Calculated properties

With r²SCAN, we obtain for Sc2Rh3Al (space group Cmmm) a bare plasma frequency ω_pl of 2.29 eV, a root mean square (RMS) electron velocity on the Fermi surface of 4.40 ×10⁵ m/s, a λ × ρ_0 of 45.4 ×10⁻¹⁶ Ω m², a minimum plasma frequency of 2.22 eV, a largest intraband plasma frequency of 2.36 eV and a figure of merit ρλ along the optimal transport axis of 43.5 ×10⁻¹⁶ Ω m². With r²SCAN, we obtain for the holmium nickel boride HoNi₂B₂ (space group C2/c) a bare plasma frequency ω_pl of 3.49 eV, a root mean square (RMS) electron velocity on the Fermi surface of 3.49 ×10⁵ m/s, a λ × ρ_0 of 15.5 ×10⁻¹⁶ Ω m², a minimum plasma frequency of 2.67 eV, a largest intraband plasma frequency of 4.03 eV and a figure of merit ρλ along the optimal transport axis of 12.2 ×10⁻¹⁶ Ω m². With r²SCAN, we obtain for the Fe-Pd-Ga compound Fe₂Pd₆Ga (space group C2/m) a bare plasma frequency ω_pl of 4.80 eV, a root mean square (RMS) electron velocity on the Fermi surface of 5.21 ×10⁵ m/s, a λ × ρ_0 of 13.4 ×10⁻¹⁶ Ω m², a minimum plasma frequency of 4.33 eV, a largest intraband plasma frequency of 5.44 eV and a figure of merit ρλ along the optimal transport axis of 10.4 ×10⁻¹⁶ Ω m². Calculations on the Sc-Zr-Co compound Sc₂ZrCo (space group Imm2) with r²SCAN yield a bare plasma frequency ω_pl of 3.07 eV, a root mean square (RMS) electron velocity on the Fermi surface of 3.08 ×10⁵ m/s, a λ × ρ_0 of 17.4 ×10⁻¹⁶ Ω m², a minimum plasma frequency of 2.19 eV, a largest intraband plasma frequency of 3.71 eV and a figure of merit ρλ along the optimal transport axis of 13.0 ×10⁻¹⁶ Ω m². Calculations on CaMnFeGe2 (space group I-4m2) with r²SCAN yield a bare plasma frequency ω_pl of 1.18 eV, a root mean square (RMS) electron velocity on the Fermi surface of 1.96 ×10⁵ m/s, a λ × ρ_0 of 75.0 ×10⁻¹⁶ Ω m², a minimum plasma frequency of 0.38 eV, a largest intraband plasma frequency of 1.42 eV and a figure of merit ρλ along the optimal transport axis of 52.1 ×10⁻¹⁶ Ω m². With r²SCAN, we obtain for Y2Rh9B6 (space group P6/mmm) a bare plasma frequency ω_pl of 3.63 eV, a root mean square (RMS) electron velocity on the Fermi surface of 6.24 ×10⁵ m/s, a λ × ρ_0 of 24.5 ×10⁻¹⁶ Ω m², a minimum plasma frequency of 3.43 eV, a largest intraband plasma frequency of 4.00 eV and a figure of merit ρλ along the optimal transport axis of 22.1 ×10⁻¹⁶ Ω m². With r²SCAN, we obtain for As1 C2 In1 Zr4 (space group P-6m2) a bare plasma frequency ω_pl of 3.97 eV, a root mean square (RMS) electron velocity on the Fermi surface of 5.12 ×10⁵ m/s, a λ × ρ_0 of 16.6 ×10⁻¹⁶ Ω m², a minimum plasma frequency of 1.87 eV, a largest intraband plasma frequency of 4.68 eV and a figure of merit ρλ along the optimal transport axis of 12.0 ×10⁻¹⁶ Ω m². Calculations on Ag2 Al3 Hf1 Ni1 Zr2 (space group Amm2) with r²SCAN yield a bare plasma frequency ω_pl of 2.21 eV, a root mean square (RMS) electron velocity on the Fermi surface of 2.73 ×10⁵ m/s, a λ × ρ_0 of 31.0 ×10⁻¹⁶ Ω m², a minimum plasma frequency of 1.49 eV, a largest intraband plasma frequency of 3.16 eV and a figure of merit ρλ along the optimal transport axis of 17.1 ×10⁻¹⁶ Ω m². With r²SCAN, we obtain for Ti3Cu2 (space group I4/mmm) a bare plasma frequency ω_pl of 3.83 eV, a root mean square (RMS) electron velocity on the Fermi surface of 2.64 ×10⁵ m/s, a λ × ρ_0 of 9.71 ×10⁻¹⁶ Ω m², a minimum plasma frequency of 2.98 eV, a largest intraband plasma frequency of 4.19 eV and a figure of merit ρλ along the optimal transport axis of 8.00 ×10⁻¹⁶ Ω m². Calculations on the Nb-Ni-Al compound NbNi₉Al₂ (space group P4/mmm) with r²SCAN yield a bare plasma frequency ω_pl of 2.48 eV, a root mean square (RMS) electron velocity on the Fermi surface of 2.36 ×10⁵ m/s, a λ × ρ_0 of 25.8 ×10⁻¹⁶ Ω m², a minimum plasma frequency of 2.13 eV, a largest intraband plasma frequency of 2.63 eV and a figure of merit ρλ along the optimal transport axis of 22.5 ×10⁻¹⁶ Ω m². Calculations on the scandium oxide Sc₁₆O₁₅ (space group R-3m) with r²SCAN yield a bare plasma frequency ω_pl of 3.52 eV, a root mean square (RMS) electron velocity on the Fermi surface of 3.32 ×10⁵ m/s, a λ × ρ_0 of 14.3 ×10⁻¹⁶ Ω m², a minimum plasma frequency of 3.49 eV, a largest intraband plasma frequency of 3.54 eV and a figure of merit ρλ along the optimal transport axis of 14.0 ×10⁻¹⁶ Ω m². With r²SCAN, we obtain for the lanthanum magnesium tin nitride La₂MgSnN (space group P4/mmm) a bare plasma frequency ω_pl of 3.54 eV, a root mean square (RMS) electron velocity on the Fermi surface of 4.95 ×10⁵ m/s, a λ × ρ_0 of 19.7 ×10⁻¹⁶ Ω m², a minimum plasma frequency of 3.38 eV, a largest intraband plasma frequency of 3.84 eV and a figure of merit ρλ along the optimal transport axis of 17.3 ×10⁻¹⁶ Ω m². Calculations on the Ba-La-Pd-In compound BaLaPd₄In₂ (space group P-6m2) with r²SCAN yield a bare plasma frequency ω_pl of 4.52 eV, a root mean square (RMS) electron velocity on the Fermi surface of 6.36 ×10⁵ m/s, a λ × ρ_0 of 16.1 ×10⁻¹⁶ Ω m², a minimum plasma frequency of 2.65 eV, a largest intraband plasma frequency of 5.21 eV and a figure of merit ρλ along the optimal transport axis of 12.3 ×10⁻¹⁶ Ω m². Calculations on the Mg-Ti-Ga compound MgTi₂Ga₂ (space group P4/mbm) with r²SCAN yield a bare plasma frequency ω_pl of 1.56 eV, a root mean square (RMS) electron velocity on the Fermi surface of 2.18 ×10⁵ m/s, a λ × ρ_0 of 47.3 ×10⁻¹⁶ Ω m², a minimum plasma frequency of 1.48 eV, a largest intraband plasma frequency of 1.60 eV and a figure of merit ρλ along the optimal transport axis of 43.9 ×10⁻¹⁶ Ω m². Calculations on NiPd2As4 (space group C2/m) with r²SCAN yield a bare plasma frequency ω_pl of 4.94 eV, a root mean square (RMS) electron velocity on the Fermi surface of 6.41 ×10⁵ m/s, a λ × ρ_0 of 14.0 ×10⁻¹⁶ Ω m², a minimum plasma frequency of 4.23 eV, a largest intraband plasma frequency of 5.76 eV and a figure of merit ρλ along the optimal transport axis of 10.7 ×10⁻¹⁶ Ω m². Calculations on the barium indium gallium germanide Ba₂In₄GaGe₃ (space group P-4m2) with r²SCAN yield a bare plasma frequency ω_pl of 4.62 eV, a root mean square (RMS) electron velocity on the Fermi surface of 9.02 ×10⁵ m/s, a λ × ρ_0 of 22.4 ×10⁻¹⁶ Ω m², a minimum plasma frequency of 0.85 eV, a largest intraband plasma frequency of 5.63 eV and a figure of merit ρλ along the optimal transport axis of 15.2 ×10⁻¹⁶ Ω m². With r2SCAN+rVV10, we obtain for Y4RhTe2S (space group P2/m) a bare plasma frequency ω_pl of 2.72 eV, a root mean square (RMS) electron velocity on the Fermi surface of 3.65 ×10⁵ m/s, a λ × ρ_0 of 25.5 ×10⁻¹⁶ Ω m², a minimum plasma frequency of 2.31 eV, a largest intraband plasma frequency of 3.02 eV and a figure of merit ρλ along the optimal transport axis of 20.9 ×10⁻¹⁶ Ω m². With r²SCAN, we obtain for the europium germanide Eu₅Ge₃ (space group I4/mcm) a bare plasma frequency ω_pl of 1.20 eV, a root mean square (RMS) electron velocity on the Fermi surface of 1.30 ×10⁵ m/s, a λ × ρ_0 of 57.1 ×10⁻¹⁶ Ω m², a minimum plasma frequency of 0.73 eV, a largest intraband plasma frequency of 1.38 eV and a figure of merit ρλ along the optimal transport axis of 45.8 ×10⁻¹⁶ Ω m². With r2SCAN+rVV10, we obtain for the platinum bismuth selenide PtBi₂Se (space group R-3m) a bare plasma frequency ω_pl of 7.26 eV, a root mean square (RMS) electron velocity on the Fermi surface of 11.0 ×10⁵ m/s, a λ × ρ_0 of 10.7 ×10⁻¹⁶ Ω m², a minimum plasma frequency of 7.24 eV, a largest intraband plasma frequency of 7.27 eV and a figure of merit ρλ along the optimal transport axis of 10.4 ×10⁻¹⁶ Ω m². With r²SCAN, we obtain for the Sr-Mg-In compound Sr₂Mg₃In₂ (space group C2/m) a bare plasma frequency ω_pl of 3.99 eV, a root mean square (RMS) electron velocity on the Fermi surface of 6.03 ×10⁵ m/s, a λ × ρ_0 of 20.1 ×10⁻¹⁶ Ω m², a minimum plasma frequency of 3.07 eV, a largest intraband plasma frequency of 4.67 eV and a figure of merit ρλ along the optimal transport axis of 15.4 ×10⁻¹⁶ Ω m². With r2SCAN+rVV10, we obtain for Ge1 Sb3 Te6 (space group P2₁/m) a bare plasma frequency ω_pl of 1.61 eV, a root mean square (RMS) electron velocity on the Fermi surface of 3.08 ×10⁵ m/s, a λ × ρ_0 of 63.9 ×10⁻¹⁶ Ω m², a minimum plasma frequency of 1.00 eV, a largest intraband plasma frequency of 2.31 eV and a figure of merit ρλ along the optimal transport axis of 32.6 ×10⁻¹⁶ Ω m². With r²SCAN, we obtain for PdAg8 (space group I4/mmm) a bare plasma frequency ω_pl of 7.05 eV, a root mean square (RMS) electron velocity on the Fermi surface of 11.5 ×10⁵ m/s, a λ × ρ_0 of 12.1 ×10⁻¹⁶ Ω m², a minimum plasma frequency of 6.50 eV, a largest intraband plasma frequency of 7.31 eV and a figure of merit ρλ along the optimal transport axis of 11.3 ×10⁻¹⁶ Ω m². With r²SCAN, we obtain for the scandium zirconium antimonide ScZr₃Sb₂ (space group I4mm) a bare plasma frequency ω_pl of 3.47 eV, a root mean square (RMS) electron velocity on the Fermi surface of 3.26 ×10⁵ m/s, a λ × ρ_0 of 15.1 ×10⁻¹⁶ Ω m², a minimum plasma frequency of 2.52 eV, a largest intraband plasma frequency of 3.86 eV and a figure of merit ρλ along the optimal transport axis of 12.6 ×10⁻¹⁶ Ω m². Calculations on the Y-Fe-Al-Sn compound Y₃FeAl₃Sn₂ (space group P-62m) with r²SCAN yield a bare plasma frequency ω_pl of 0.49 eV, a root mean square (RMS) electron velocity on the Fermi surface of 1.41 ×10⁵ m/s, a λ × ρ_0 of 349 ×10⁻¹⁶ Ω m², a minimum plasma frequency of 0.37 eV, a largest intraband plasma frequency of 0.66 eV and a figure of merit ρλ along the optimal transport axis of 215 ×10⁻¹⁶ Ω m². Calculations on the Sr-In compound Sr₆In₅ (space group Immm) with r²SCAN yield a bare plasma frequency ω_pl of 1.92 eV, a root mean square (RMS) electron velocity on the Fermi surface of 3.25 ×10⁵ m/s, a λ × ρ_0 of 51.1 ×10⁻¹⁶ Ω m², a minimum plasma frequency of 1.85 eV, a largest intraband plasma frequency of 1.97 eV and a figure of merit ρλ along the optimal transport axis of 50.6 ×10⁻¹⁶ Ω m². Calculations on the iridium palladium arsenide IrPdAs (space group P4/nmm) with r²SCAN yield a bare plasma frequency ω_pl of 3.08 eV, a root mean square (RMS) electron velocity on the Fermi surface of 6.81 ×10⁵ m/s, a λ × ρ_0 of 35.5 ×10⁻¹⁶ Ω m², a minimum plasma frequency of 2.78 eV, a largest intraband plasma frequency of 3.22 eV and a figure of merit ρλ along the optimal transport axis of 32.6 ×10⁻¹⁶ Ω m². With r2SCAN+rVV10, we obtain for the lanthanum gold nitride La₅Au₂N₂ (space group Ima2) a bare plasma frequency ω_pl of 2.05 eV, a root mean square (RMS) electron velocity on the Fermi surface of 2.59 ×10⁵ m/s, a λ × ρ_0 of 33.3 ×10⁻¹⁶ Ω m², a minimum plasma frequency of 1.37 eV, a largest intraband plasma frequency of 2.48 eV and a figure of merit ρλ along the optimal transport axis of 24.4 ×10⁻¹⁶ Ω m². With r²SCAN, we obtain for Ag2In (space group I4/mmm) a bare plasma frequency ω_pl of 8.31 eV, a root mean square (RMS) electron velocity on the Fermi surface of 13.9 ×10⁵ m/s, a λ × ρ_0 of 10.3 ×10⁻¹⁶ Ω m², a minimum plasma frequency of 8.02 eV, a largest intraband plasma frequency of 8.44 eV and a figure of merit ρλ along the optimal transport axis of 9.77 ×10⁻¹⁶ Ω m². Calculations on Sc3Zr3FeSb2 (space group P-62m) with r²SCAN yield a bare plasma frequency ω_pl of 1.88 eV, a root mean square (RMS) electron velocity on the Fermi surface of 2.42 ×10⁵ m/s, a λ × ρ_0 of 37.3 ×10⁻¹⁶ Ω m², a minimum plasma frequency of 1.32 eV, a largest intraband plasma frequency of 2.67 eV and a figure of merit ρλ along the optimal transport axis of 19.7 ×10⁻¹⁶ Ω m². With r²SCAN, we obtain for the magnesium nickel boride Mg₃Ni₂₀B₆ (space group Fm-3m) a bare plasma frequency ω_pl of 2.07 eV, a root mean square (RMS) electron velocity on the Fermi surface of 1.91 ×10⁵ m/s and a λ × ρ_0 of 25.1 ×10⁻¹⁶ Ω m². With r2SCAN+rVV10, we obtain for As2 Ba4 Sb1 (space group I-42d) a bare plasma frequency ω_pl of 1.46 eV, a root mean square (RMS) electron velocity on the Fermi surface of 1.55 ×10⁵ m/s, a λ × ρ_0 of 42.4 ×10⁻¹⁶ Ω m², a minimum plasma frequency of 1.41 eV, a largest intraband plasma frequency of 1.49 eV and a figure of merit ρλ along the optimal transport axis of 40.7 ×10⁻¹⁶ Ω m². With r²SCAN, we obtain for the Sc-Ga-Al compound Sc₂Ga₈Al (space group P4/mmm) a bare plasma frequency ω_pl of 5.68 eV, a root mean square (RMS) electron velocity on the Fermi surface of 8.82 ×10⁵ m/s, a λ × ρ_0 of 14.2 ×10⁻¹⁶ Ω m², a minimum plasma frequency of 5.07 eV, a largest intraband plasma frequency of 5.96 eV and a figure of merit ρλ along the optimal transport axis of 13.7 ×10⁻¹⁶ Ω m².